Task: estimate the AM05 result for a neutral gallium antisite on the aluminum site (Ga_Al) (next to 3 P and 1 Sb) in trigonal Ga4Al2P3Sb3 (P3m1) (relative to the pure elements, supercell of 36 atoms) (remark: doubtful: it includes the strain energy of another functional's geometry).
Answer: formation enthalpy 0.2 eV

Task: estimate the vdW-DF-cx result for a neutral bromine antisite on the iodine site (Br_I) in monoclinic Mn2Cl2BrI (Cm) (relative to the pure elements, supercell of 24 atoms) (remark: doubtful: it includes the strain energy of another functional's geometry).
Answer: formation enthalpy -0.5 eV